Simulation summary

DFT-r2SCAN gives CaCu3Al2 (P6/mmm) a cell volume per atom of 16.1 Å^3/atom.
DFT-r2SCAN predicts that Sc6Mg2B8F (P-3m1) has a ρ_calc of 3.26 g/cc, an energy above the lowest-energy combination of other phases of 39 meV atom⁻¹, a cohesive energy (E_coh) of 5.53 eV/atom and a DOS at the Fermi level of 0.40 per eV per atom.
DFT-r2SCAN predicts that Co8N (Fm-3m) has an E_form of 0.08 eV/atom.
a learned potential, on slabs that it relaxed and DFT didn't predicts that ScZr2Rh2 (I4/mmm) has a ⟨γ⟩_Wulff (MLIP-relaxed slabs, not DFT-relaxed) of 2.08 J/m^2, a relative area of the predominant {hkl} family on the equilibrium crystal shape (ECS), from MLIP-optimized slabs without DFT reoptimization of 30 %, a flatness of the Wulff construction from slabs optimized with a machine-learned interatomic potential and not with DFT of 1.02, an elongation of the Wulff construction from slabs optimized with a machine learning interatomic potential but not with DFT of 1 and a Wulff particle sphericity Ψ (surface slabs relaxed by a machine-learning force field, not DFT) of 0.96.